| formula | space group | theory | result |
|---|---|---|---|
| C₈H₉F₈N₄NiSb | P4/nmm | r2SCAN+rVV10 | electron mass m* in the basal (ab) plane 2.5 mₑ |
| CsRb3H4 | I4/mmm | r2SCAN+rVV10 | energy spacing of the two uppermost valence bands 0.14 eV |
| KBeP | C2/m | r2SCAN | energy spacing of the two uppermost valence bands 0.16 eV |
| TiNiRhPd | Pmmm | r2SCAN | R(450 nm) 67 %; R(550 nm) 68 %; R(633 nm) 66 %; R(650 nm) 66 % |
| Ca₂Rh₅InSi₂ (calcium rhodium indium silicide) | P4/mbm | r2SCAN | ρλ along the worst axis 46.9 ×10⁻¹⁶ Ω m² |
| InGaSe₃ (indium gallium selenide) | P6₁ | HSE06 | calculated smallest valence-to-conduction band separation at the same k-point 2.33 eV; bandgap calculated with spin–orbit coupling (SOC) 2.25 eV |
| Nb2NiIr | P4/mmm | r2SCAN | niobium 4d occupation number per atom 4.3; Nb 4d-band center vs. EF (occupied states) -2.57 eV; nickel 3d occupation number per atom 8.8; Ni 3d-band center vs. EF (occupied states) -2.01 eV; iridium 5d occupation number per atom 7.9; Ir 5d-band center vs. EF (occupied states) -3.41 eV |
| HgTl₂S (mercury thallium sulfide) | R3m | r2SCAN+rVV10 | reflectance dip wavelength 410 nm; reflectivity at the dip 45 % |